Relaxed structures from a DFT study of interstitial O near the interface of amorphous Al2O3 on amorphous InGa3Zn2O8

They can include metastable forms and reference structures, such as a clean host or a free molecule. Learned potentials proposed many of the starting structures, and made any amorphous part.

A periodic cell (Al52Ga30In10O159Zn20, net moment 2 μB), relaxed in r2SCAN:
271
Lattice="11 0 0 0 11 0 0 0 25.3497" pbc="T T T"
Ga 8.379 3.903 0.209
O 7.871 9.382 0.227
O 0.293 9.905 0.286
In 2.522 3.9 0.412
Zn 7.59 0.356 0.728
Zn 3.611 0.668 0.7
O 5.593 7.174 0.699
Ga 9.588 9.1 0.932
Ga 5.542 5.228 0.973
Ga 3.43 7.329 1.037
O 8.937 5.472 1.129
O 5.765 3.201 1.205
O 3.678 5.454 1.177
O 1.51 7.724 1.22
In 10.971 6.191 1.256
O 9.024 2.817 1.567
O 2.966 2.293 1.669
Zn 10.967 2.876 1.686
O 0.362 0.988 1.77
O 3.292 10.104 1.763
Zn 1.436 9.724 1.924
O 8.985 10.57 2.127
O 6.257 0.374 2.159
O 0.77 4.488 2.349
O 9.851 7.804 2.326
Ga 6.023 2.114 2.632
Zn 8.275 6.402 2.741
O 5.982 5.518 2.814
O 3.918 7.801 2.808
O 7.23 8.003 3.056
Ga 10.275 0.392 3.177
Zn 8.748 3.642 3.253
Ga 5.607 7.293 3.38
In 7.253 10.02 3.436
Ga 2.785 2.022 3.451
Ga 3.827 9.88 3.501
O 0.37 9.848 3.615
O 4.609 2.546 3.86
O 7.295 2.488 3.893
Zn 4.705 4.572 3.862
O 0.905 6.737 3.922
Ga 10.673 8.108 3.964
O 2.825 0.367 4.148
Ga 1.25 4.834 4.107
O 9.972 1.872 4.288
O 8.71 5.232 4.256
Zn 2.734 7.202 4.346
O 5.413 9.773 4.401
O 1.765 3 4.582
O 3.1 5.284 4.729
O 8.594 10.694 4.9
O 2.974 8.95 5.074
Ga 8.224 1.528 5.213
O 5.222 7.251 5.215
Zn 1.598 10.376 5.198
Ga 5.33 2.46 5.615
O 5.78 4.269 5.606
O 9.971 8.034 5.63
O 0.453 4.687 5.831
Zn 10.612 2.895 5.896
O 6.534 1.172 6.046
In 7.711 4.923 6.102
Ga 4.684 8.898 6.055
Zn 4.613 5.876 6.324
O 8.659 2.905 6.465
Zn 10.654 6.323 6.521
In 2.327 3.827 6.616
In 8.936 9.55 6.673
O 0.446 10.345 6.67
O 3.943 2.458 6.815
O 6.875 9.147 7.137
O 4.494 10.492 7.06
O 9.051 5.792 7.346
O 1.213 7.055 7.414
Ga 6.31 10.894 7.41
O 0.84 2.468 7.455
O 6.162 6.065 7.583
O 3.537 5.156 7.743
Ga 0.642 8.738 7.68
O 4.144 8.041 7.774
O 8.559 0.34 7.881
Zn 1.337 0.567 7.915
O 9.941 8.897 8.45
Ga 4.328 1.841 8.53
In 7.918 2.33 8.488
O 6.043 1.185 8.74
O 6.937 4.188 8.741
Zn 2.759 6.838 8.694
Ga 3.683 9.873 8.72
O 1.852 9.462 8.821
Ga 5.178 4.865 8.89
In 6.075 7.925 8.895
O 2.998 0.711 8.958
Ga 0.232 2.777 9.226
Zn 8.708 5.354 9.175
O 9.54 3.453 9.436
O 10.991 0.88 9.606
O 4.383 3.316 9.647
Ga 9.236 10.901 9.662
O 1.515 4.013 9.777
O 7.687 6.987 9.807
O 5.189 9.63 9.764
O 4.784 6.338 9.959
Ga 9.182 8.177 10.042
O 7.931 9.637 10.134
O 8.152 1.276 10.448
Zn 1.083 10.402 10.434
O 9.945 6.472 10.461
O 2.047 6.946 10.608
Zn 6.427 10.934 10.623
Ga 2.975 3.438 10.822
O 10.343 9.566 11.044
In 0.612 5.505 11.111
O 2.71 9.822 11.235
O 2.45 1.878 11.582
In 9.138 2.606 11.656
Zn 7.975 6.284 11.738
Ga 4.533 6.358 11.781
O 10.959 3.587 11.927
Ga 2.224 8.239 11.942
O 5.365 0.929 11.979
O 3.569 4.72 12.039
Zn 3.572 0.263 12.161
O 8.21 4.436 12.175
O 6.189 6.914 12.374
O 10.312 1.152 12.85
Ga 1.11 1.565 12.82
O 8.599 7.921 12.838
Ga 10.026 9.138 12.833
O 3.594 7.49 12.956
O 0.753 8.325 13.136
Ga 6.169 1.802 13.339
O 0.602 5.654 13.279
O 1.986 0.081 13.473
Ga 6.839 8.265 13.494
O 8.018 2.085 13.63
Al 0.047 4.055 13.649
O 5.983 3.625 13.659
Zn 4.112 4.107 13.743
Al 7.819 4.035 13.848
O 6.667 10.045 13.767
O 1.279 2.883 14.081
Al 0.742 7.015 14.333
O 9.776 10.033 14.428
Ga 9.472 0.947 14.582
O 9.569 3.99 14.607
O 7.55 5.585 14.787
Al 3.806 7.492 14.791
O 4.269 5.694 15
O 5.559 1.345 15.097
O 5.832 7.614 15.055
O 3.399 9.277 15.083
Al 2.049 10.467 15.088
O 2.164 6.758 15.274
Al 6.537 10.849 15.295
O 10.377 7.259 15.384
O 3.341 3.414 15.492
Al 5.934 5.787 15.602
Al 1.494 2.499 15.84
Al 8.803 6.486 15.76
O 8.129 0.354 15.922
O 10.594 1.888 15.926
Al 2.635 5.109 15.89
Al 10.006 9.001 15.924
O 2.342 0.938 16.028
O 0.741 9.651 16.039
Al 4.863 2.684 16.13
O 8.315 8.226 16.064
O 0.924 4.278 16.177
Al 9.906 3.557 16.399
O 5.89 4.12 16.466
O 5.797 9.817 16.495
Al 6.636 8.222 16.708
Al 4.13 9.374 16.699
O 9.077 5.168 16.947
O 8.187 2.86 16.959
O 4.181 7.665 17.02
O 6.788 6.377 17.156
Al 7.402 4.403 17.36
Al 8.09 1.2 17.477
O 4.429 1.944 17.638
O 2.767 5.313 17.635
O 3.004 10.195 17.663
O 1.662 2.51 17.812
Al 1.246 9.623 17.76
Al 2.804 1.022 17.902
Al 3.006 6.993 18.143
O 10.298 9.102 18.116
O 10.414 3.453 18.232
Al 1.288 4.336 18.199
O 1.526 7.954 18.229
O 6.653 0.617 18.33
O 6.96 8.549 18.44
O 9.471 0.802 18.509
O 1.002 0.183 18.608
Al 0.043 1.791 18.552
O 0.236 5.733 18.597
Al 7.36 6.845 18.912
Al 10.866 7.439 18.922
Al 9.579 5.043 18.957
O 7.612 4.783 19.082
O 9.109 6.863 19.089
Al 5.252 1.567 19.192
Al 6.5 10.072 19.356
Al 9.569 10.228 19.354
O 3.527 0.945 19.659
O 4.868 9.348 19.701
O 3.578 6.828 19.789
O 1.97 4.246 20.022
O 6.068 2.921 20.121
O 6.076 6.456 20.083
O 8.064 10.046 20.24
O 0.568 1.875 20.278
Al 1.093 0.133 20.489
Al 6.251 4.71 20.508
O 5.829 0.47 20.622
O 2.238 9.745 20.608
O 9.874 4.692 20.69
O 0.299 7.49 20.669
Al 5.007 7.817 20.667
Al 3.914 10.501 20.681
Al 3.035 5.478 20.758
O 10.552 10.287 20.79
Al 1.418 3.043 21.214
O 4.46 4.606 21.365
Al 6.659 1.83 21.476
Al 0.136 5.796 21.545
Al 1.857 8.17 21.55
O 6.362 8.548 21.672
O 1.899 6.262 21.874
O 3.699 8.19 21.922
Al 7.715 9.569 21.914
O 8.341 2.336 21.97
O 7.275 4.881 22.029
Al 8.941 4.185 22.136
O 2.784 2.441 22.238
O 1.115 0.378 22.292
O 0.556 4.009 22.39
O 4.027 10.936 22.492
Al 4.219 3.4 22.647
Al 10.732 10.171 22.613
O 9.202 9.055 22.74
O 5.714 2.47 22.839
O 9.89 6.047 22.778
O 7.203 0.091 22.869
O 0.921 8.811 23.049
Al 2.585 0.825 23.053
O 5.09 6.383 23.415
Al 8.531 1.353 23.468
Al 6.669 5.767 23.45
Al 4.301 7.906 23.524
Al 5.474 10.81 23.549
Al 9.337 7.473 23.57
O 10.037 0.48 23.885
O 9.339 3.763 23.919
Al 0.104 3.979 24.061
O 7.664 7.112 24.058
O 5.467 9.147 24.167
O 4.105 3.51 24.408
O 2.172 0.557 24.711
O 2.965 8.003 24.666
Al 5.759 2.617 24.767
O 6.699 4.574 24.823
Al 1.14 8.39 24.806
O 5.166 0.888 24.903
O 7.585 1.93 24.862
O 0.97 5.178 25.005
O 10.351 7.711 25.006
O 0.581 2.606 25.074
Al 6.664 8.199 25.089
Al 0.461 0.76 25.242

A periodic cell (Al52Ga30In10O159Zn20, charge +2), relaxed in r2SCAN:
271
Lattice="11 0 0 0 11 0 0 0 25.3497" pbc="T T T"
Ga 8.386 3.777 0.167
O 7.858 9.369 0.246
O 0.271 9.881 0.261
In 2.562 3.916 0.405
Zn 7.51 0.314 0.708
Zn 3.617 0.708 0.686
Ga 9.583 9.072 0.911
Ga 5.613 5.195 0.988
O 5.895 7.134 0.97
O 3.74 5.479 1.15
Ga 3.268 7.288 1.058
O 5.812 3.17 1.224
O 8.922 5.327 1.176
In 10.912 6.138 1.184
O 1.428 7.703 1.226
O 9.121 2.663 1.485
Zn 0.074 2.842 1.615
O 0.442 0.944 1.717
O 2.984 2.324 1.699
O 3.309 10.157 1.776
Zn 1.462 9.772 1.856
O 9.002 10.497 2.165
O 6.348 0.405 2.275
O 0.77 4.484 2.331
O 9.854 7.752 2.31
Ga 6.087 2.152 2.69
Zn 8.302 6.391 2.721
O 3.9 7.818 2.749
O 6.017 5.407 2.879
Ga 10.334 0.365 3.074
Zn 8.889 3.612 3.068
Ga 5.626 7.242 3.142
O 7.293 7.916 3.326
Ga 2.81 2.02 3.474
Ga 3.846 9.885 3.493
In 7.306 9.952 3.475
O 0.406 9.83 3.58
O 4.652 2.548 3.914
Ga 10.747 8.077 3.904
O 7.377 2.607 3.959
Zn 4.725 4.61 3.988
O 0.995 6.731 4.003
Ga 1.223 4.821 4.085
O 9.021 5.157 4.125
O 2.88 0.376 4.195
O 10.02 1.759 4.26
Zn 2.879 7.118 4.405
O 5.428 9.778 4.431
O 1.681 2.924 4.587
O 3.046 5.136 4.756
O 8.543 10.651 5.029
O 4.962 7.158 5.067
O 2.955 8.941 5.077
Zn 1.587 10.342 5.127
Ga 8.308 1.501 5.172
Ga 5.364 2.455 5.645
O 10.109 8.055 5.617
Zn 10.856 2.778 5.745
O 5.858 4.249 5.736
In 7.922 4.663 5.771
O 0.486 4.681 5.865
Ga 4.655 8.836 5.952
O 6.631 1.238 6.143
Zn 10.84 6.403 6.401
O 8.832 2.837 6.466
Zn 5.077 5.963 6.524
O 7.114 6.538 6.483
In 2.447 3.972 6.565
In 9.089 9.534 6.732
O 0.59 10.303 6.732
O 3.933 2.439 6.806
O 4.554 10.411 7.039
O 8.186 6.917 7.337
O 9.102 5.771 7.386
O 1.391 7.02 7.441
O 7.092 9.222 7.413
Ga 6.327 10.867 7.377
O 0.958 2.521 7.46
Zn 1.46 0.665 7.717
Ga 0.875 8.725 7.748
O 3.844 5.138 7.791
O 4.433 7.944 7.79
O 8.812 0.305 8.079
In 7.973 2.293 8.433
Ga 4.35 1.847 8.487
O 10.137 8.812 8.458
O 6.077 1.202 8.717
O 6.991 4.219 8.722
Zn 2.921 6.804 8.694
Ga 3.862 9.782 8.702
O 3.061 0.646 8.874
In 6.21 7.957 9.026
O 2.103 9.299 8.952
Ga 5.24 4.674 9.089
Ga 0.299 2.793 9.21
Zn 8.712 5.198 9.377
O 9.559 3.323 9.479
O 0.193 0.913 9.683
Ga 9.515 0.01 9.792
O 4.416 3.162 9.772
O 1.601 3.962 9.816
O 5.411 9.746 9.782
O 5.02 6.273 9.955
O 7.858 7.159 9.974
Ga 9.557 7.93 9.961
O 10.244 6.269 10.207
Zn 1.816 -0.001 10.34
O 8.151 1.115 10.543
Zn 6.255 0.337 10.619
O 2.374 6.885 10.709
Ga 2.974 3.288 10.918
O 9.711 9.526 10.974
In 0.806 5.422 11.211
O 2.949 9.841 11.319
O 2.353 1.679 11.503
In 9.139 2.628 11.709
Ga 4.256 6.443 11.715
Zn 7.681 6.35 11.847
O 10.957 3.586 12.034
O 3.494 4.672 12.032
Ga 2.179 8.352 11.954
O 5.238 1.1 12.072
O 8.136 4.504 12.078
O 5.932 7.076 12.318
Zn 3.636 0.172 12.548
O 10.233 1.042 12.786
Ga 1.017 1.466 12.818
O 8.402 7.911 12.928
O 0.554 8.315 12.927
Ga 9.789 9.145 12.856
O 3.421 7.518 13.051
O 0.707 5.658 13.289
Ga 6.145 1.902 13.422
Ga 6.638 8.331 13.527
O 1.923 10.994 13.511
O 7.998 2.144 13.594
O 5.97 3.722 13.64
Al 0.154 4.077 13.84
Al 7.803 4.127 13.804
Zn 4.1 4.183 13.774
O 6.513 10.127 13.766
O 1.357 2.771 13.998
Al 0.705 7.088 14.267
O 9.703 10.044 14.447
O 9.512 4.048 14.545
Ga 9.412 0.958 14.586
O 7.478 5.657 14.741
Al 3.725 7.54 14.878
O 4.187 5.741 15.019
O 5.496 1.411 15.129
O 5.763 7.655 15.088
O 3.401 9.345 15.116
Al 2.024 10.485 15.171
O 2.067 6.857 15.307
O 10.316 7.308 15.285
Al 6.451 10.893 15.33
O 3.287 3.463 15.5
Al 5.87 5.826 15.617
Al 8.761 6.524 15.709
O 10.544 1.93 15.838
Al 1.495 2.531 15.793
O 0.814 4.314 15.798
Al 2.513 5.165 15.848
O 8.055 0.406 15.904
O 2.321 0.978 16.039
Al 9.967 9.013 15.96
O 0.697 9.664 16.043
O 8.285 8.249 16.084
Al 4.789 2.743 16.178
Al 9.839 3.594 16.354
O 5.842 4.161 16.462
O 5.764 9.834 16.531
Al 6.626 8.248 16.737
Al 4.102 9.387 16.763
O 8.143 2.897 16.935
O 9.028 5.208 16.897
O 4.081 7.665 17.003
O 6.734 6.404 17.16
Al 7.364 4.445 17.353
Al 8.036 1.242 17.476
O 2.63 5.315 17.593
O 4.366 1.985 17.671
O 2.943 10.224 17.662
O 1.609 2.599 17.751
Al 1.19 9.64 17.78
Al 2.745 1.055 17.916
O 10.258 9.138 18.102
O 10.389 3.491 18.175
Al 2.924 6.985 18.151
O 1.47 7.975 18.243
O 6.607 0.652 18.329
Al 1.288 4.35 18.372
O 9.436 0.838 18.482
Al 10.996 1.83 18.542
O 6.932 8.567 18.463
O 0.977 0.24 18.578
O 0.211 5.738 18.611
Al 7.333 6.861 18.926
Al 9.547 5.068 18.953
Al 10.832 7.45 18.965
O 7.589 4.799 19.075
O 9.079 6.878 19.077
Al 5.204 1.593 19.212
Al 9.532 10.266 19.347
Al 6.464 10.097 19.372
O 3.468 0.964 19.677
O 4.824 9.366 19.674
O 3.546 6.812 19.775
O 6.023 2.944 20.138
O 2.02 4.242 20.066
O 6.053 6.467 20.096
O 0.57 1.916 20.248
O 8.037 10.087 20.238
Al 1.092 0.162 20.473
Al 6.236 4.727 20.528
O 5.787 0.487 20.621
O 2.217 9.748 20.61
O 9.867 4.693 20.673
O 0.267 7.508 20.686
Al 4.995 7.847 20.658
Al 3.891 10.508 20.682
Al 3.039 5.514 20.834
O 10.538 10.337 20.762
Al 1.435 3.027 21.239
O 4.472 4.655 21.449
Al 6.64 1.838 21.474
Al 0.133 5.822 21.529
Al 1.824 8.146 21.537
O 6.32 8.57 21.684
O 1.882 6.254 21.929
O 3.687 8.139 21.93
Al 7.692 9.556 21.901
O 8.324 2.329 21.957
O 7.267 4.886 22.04
Al 8.949 4.199 22.131
O 1.109 0.406 22.278
O 2.802 2.431 22.255
O 0.549 3.996 22.372
O 4.031 10.903 22.507
Al 10.721 10.169 22.573
Al 4.227 3.393 22.672
O 9.195 9.046 22.707
O 9.877 6.011 22.773
O 7.194 0.066 22.881
O 5.713 2.455 22.855
Al 2.593 0.803 23.045
O 0.908 8.825 23.04
Al 8.527 1.329 23.439
Al 6.662 5.747 23.477
Al 9.327 7.46 23.522
Al 4.278 7.896 23.544
Al 5.478 10.756 23.567
O 5.103 6.396 23.669
O 10.038 0.465 23.861
O 9.362 3.725 23.903
Al 0.123 3.954 24.035
O 7.677 7.092 24.051
O 5.44 9.109 24.245
O 4.122 3.465 24.437
O 2.189 0.512 24.703
O 2.932 7.999 24.695
Al 5.779 2.59 24.768
O 6.718 4.521 24.822
Al 1.101 8.38 24.778
O 5.222 0.844 24.942
O 7.597 1.913 24.853
O 0.627 2.577 25.03
O 0.987 5.151 24.996
O 10.324 7.679 24.983
Al 6.677 8.147 25.103
Al 0.464 0.733 25.172

A periodic cell (Al52Ga30In10O159Zn20, charge +2), relaxed in r2SCAN:
271
Lattice="11 0 0 0 11 0 0 0 25.3497" pbc="T T T"
Ga 8.43 3.763 0.125
O 7.887 9.376 0.236
O 0.303 9.884 0.252
In 2.614 3.932 0.398
Zn 7.573 0.338 0.716
Zn 3.64 0.71 0.702
Ga 9.616 9.083 0.88
Ga 5.666 5.205 1.012
O 6.048 7.094 1.006
O 8.968 5.327 1.083
Ga 3.281 7.291 1.086
O 5.828 3.199 1.232
O 3.788 5.49 1.158
In 10.95 6.138 1.168
O 1.452 7.71 1.237
O 9.201 2.635 1.41
Zn 0.167 2.838 1.585
O 0.478 0.932 1.725
O 2.988 2.336 1.71
O 3.338 10.146 1.789
Zn 1.478 9.811 1.864
O 9.031 10.509 2.139
O 6.412 0.465 2.285
O 0.792 4.494 2.336
O 9.869 7.762 2.267
Zn 8.306 6.415 2.573
Ga 6.111 2.2 2.707
O 3.953 7.785 2.772
Zn 9.037 3.549 3.006
O 6.016 5.394 2.95
Ga 10.342 0.375 3.083
Ga 5.67 7.237 3.245
O 7.353 7.899 3.373
In 7.324 9.949 3.435
Ga 2.795 2.035 3.489
Ga 3.863 9.902 3.514
O 0.411 9.834 3.579
O 4.654 2.556 3.92
Ga 10.729 8.085 3.876
O 7.422 2.699 3.955
Zn 4.649 4.597 3.966
O 9.095 5.168 3.958
O 0.988 6.754 3.985
Ga 1.195 4.852 4.105
O 2.867 0.386 4.201
O 10.004 1.807 4.233
Zn 2.863 7.152 4.4
O 5.46 9.768 4.395
O 1.683 2.973 4.6
O 3.034 5.198 4.802
O 8.571 10.68 4.969
O 3.008 8.944 5.072
Zn 1.602 10.313 5.142
Ga 8.282 1.51 5.18
O 5.107 7.185 5.152
In 7.839 4.589 5.437
O 10.053 8.064 5.572
Ga 5.307 2.432 5.676
Zn 10.808 2.799 5.759
O 5.837 4.237 5.763
O 0.411 4.708 5.868
Ga 4.734 8.857 5.989
O 6.597 1.216 6.096
Zn 10.668 6.396 6.403
O 8.769 2.874 6.457
Zn 4.922 5.897 6.494
In 2.374 3.994 6.623
O 8.507 6.23 6.677
In 8.956 9.481 6.661
O 0.521 10.305 6.69
O 3.88 2.468 6.812
O 4.537 10.455 7.004
O 6.937 9.131 7.225
O 0.903 2.513 7.447
Ga 6.323 10.864 7.412
O 1.189 7.011 7.489
Zn 1.412 0.639 7.708
Ga 0.757 8.744 7.744
O 3.73 5.16 7.83
O 7.817 5.594 7.786
O 6.459 6.119 7.845
O 4.252 8.009 7.827
O 8.604 0.24 8.036
O 9.995 8.859 8.445
Ga 4.295 1.879 8.506
In 7.914 2.302 8.453
Ga 3.786 9.793 8.64
O 6.021 1.232 8.693
Zn 2.79 6.808 8.723
O 3.013 0.661 8.856
O 1.988 9.374 8.911
In 6.092 7.937 9.024
Ga 0.255 2.749 9.208
Ga 5.234 4.746 9.153
O 6.898 3.947 9.339
O 9.523 3.233 9.522
O 0.122 0.854 9.605
O 4.289 3.221 9.742
O 5.374 9.795 9.696
Ga 9.459 10.91 9.71
O 1.505 3.956 9.823
Zn 8.492 4.977 9.942
Ga 9.465 7.904 9.944
O 4.843 6.314 10.052
O 7.736 7.358 10.111
O 10.053 6.193 10.169
Zn 1.759 10.976 10.315
O 8.135 1.005 10.545
Zn 6.221 0.334 10.593
O 2.091 6.907 10.65
Ga 2.896 3.314 10.921
O 9.762 9.491 10.967
In 0.661 5.413 11.185
O 2.901 9.812 11.291
O 2.292 1.673 11.47
In 9.13 2.492 11.717
Ga 4.292 6.403 11.824
Zn 7.688 6.46 11.936
Ga 2.107 8.317 11.9
O 10.895 3.545 12.049
O 8.19 4.567 12.044
O 5.211 1.093 12.059
O 3.438 4.669 12.07
O 5.928 7.058 12.447
Zn 3.619 0.141 12.498
O 10.241 0.973 12.818
Ga 1.018 1.445 12.828
Ga 9.806 9.192 12.859
O 3.372 7.509 13.017
O 8.408 7.967 13.009
O 0.537 8.332 12.964
O 0.615 5.655 13.273
Ga 6.13 1.897 13.401
O 1.94 10.989 13.513
O 7.989 2.144 13.558
O 5.982 3.73 13.589
Ga 6.645 8.375 13.588
Al 0.126 4.061 13.835
Al 7.809 4.138 13.77
Zn 4.103 4.152 13.779
O 6.493 10.166 13.79
O 1.343 2.764 13.999
Al 0.677 7.076 14.263
O 9.702 10.04 14.487
Ga 9.423 0.937 14.621
O 9.492 4.022 14.553
O 7.484 5.659 14.737
Al 3.706 7.532 14.854
O 4.195 5.744 14.997
O 5.497 1.441 15.128
O 5.763 7.67 15.123
O 3.405 9.329 15.112
Al 2.033 10.475 15.17
O 2.059 6.836 15.28
O 10.321 7.296 15.325
Al 6.439 10.923 15.356
O 3.286 3.463 15.501
Al 5.873 5.838 15.613
Al 8.755 6.528 15.725
Al 1.492 2.524 15.794
O 0.809 4.306 15.799
Al 2.508 5.16 15.841
O 8.047 0.429 15.916
O 10.547 1.923 15.857
O 2.325 0.973 16.038
Al 9.979 9.001 15.982
O 8.286 8.254 16.102
O 0.712 9.654 16.051
Al 4.789 2.753 16.188
Al 9.838 3.591 16.361
O 5.844 4.17 16.456
O 5.764 9.844 16.55
Al 6.631 8.255 16.754
Al 4.105 9.37 16.758
O 9.033 5.205 16.905
O 8.144 2.901 16.956
O 4.079 7.652 17.01
O 6.748 6.401 17.165
Al 7.365 4.451 17.355
Al 8.044 1.248 17.495
O 2.635 5.312 17.586
O 4.373 1.984 17.675
O 2.956 10.218 17.66
O 1.618 2.593 17.751
Al 1.205 9.633 17.783
Al 2.753 1.047 17.914
O 10.268 9.133 18.108
O 10.399 3.487 18.18
Al 2.931 6.976 18.158
O 6.616 0.651 18.341
O 1.48 7.97 18.252
Al 1.301 4.343 18.371
O 9.448 0.835 18.49
Al 0.009 1.826 18.545
O 6.943 8.563 18.477
O 0.991 0.233 18.579
O 0.226 5.732 18.62
Al 7.347 6.856 18.933
Al 9.56 5.061 18.953
Al 10.845 7.444 18.975
O 7.597 4.797 19.08
O 9.093 6.871 19.085
Al 5.209 1.588 19.216
Al 6.477 10.094 19.382
Al 9.547 10.264 19.354
O 3.476 0.957 19.681
O 4.84 9.36 19.685
O 3.561 6.808 19.778
O 6.03 2.938 20.141
O 2.053 4.234 20.058
O 6.068 6.464 20.104
O 0.592 1.911 20.249
O 8.052 10.087 20.247
Al 1.117 0.157 20.474
Al 6.253 4.723 20.529
O 5.792 0.48 20.627
O 2.241 9.742 20.618
O 9.887 4.681 20.672
O 0.283 7.501 20.695
Al 5.013 7.843 20.667
Al 3.914 10.505 20.692
Al 3.061 5.509 20.836
O 10.562 10.335 20.763
Al 1.474 3.016 21.23
Al 6.653 1.828 21.472
O 4.495 4.658 21.458
Al 0.161 5.806 21.529
Al 1.848 8.138 21.539
O 6.339 8.567 21.696
O 8.338 2.314 21.936
O 1.906 6.25 21.928
O 3.711 8.126 21.943
Al 7.713 9.55 21.91
O 7.288 4.878 22.038
Al 8.963 4.178 22.115
O 1.135 0.403 22.282
O 2.836 2.416 22.25
O 0.602 3.998 22.358
O 4.059 10.89 22.521
Al 10.747 10.163 22.571
Al 4.253 3.385 22.668
O 9.225 9.039 22.703
O 9.914 5.988 22.782
O 7.216 0.061 22.888
O 5.736 2.449 22.855
O 0.942 8.825 23.041
Al 2.621 0.793 23.051
Al 8.554 1.333 23.429
Al 6.692 5.742 23.478
Al 9.367 7.449 23.51
Al 4.308 7.896 23.557
Al 5.505 10.753 23.589
O 5.141 6.403 23.704
O 10.06 0.46 23.859
O 9.405 3.676 23.863
Al 0.162 3.945 24.016
O 7.715 7.089 24.031
O 5.468 9.105 24.271
O 4.151 3.468 24.431
O 2.222 0.499 24.711
O 2.965 7.997 24.713
O 7.617 1.917 24.842
Al 5.807 2.601 24.766
O 6.751 4.502 24.808
Al 1.137 8.386 24.778
O 5.241 0.856 24.954
O 0.674 2.566 25.007
O 1.026 5.138 24.99
O 10.366 7.681 24.967
Al 6.722 8.133 25.098
Al 0.491 0.729 25.161
